Simulation summary

SrPd2SiAs (space group I4mm); HSE12; second-order elastic constant C33 166.3 GPa; second-order elastic constant C44 56.40 GPa; polycrystalline Poisson's ratio ν (Hill average) 0.295; isotropic aggregate V_P 4.846 km s⁻¹; polycrystalline transverse sound velocity 2.615 km s⁻¹; Θ_D (elastic) 326.5 K
SnIn4Te7 (space group #164); LDA; second-order elastic constant C33 44.00 GPa; second-order elastic constant C44 12.63 GPa; polycrystalline Poisson's ratio ν (Hill average) 0.335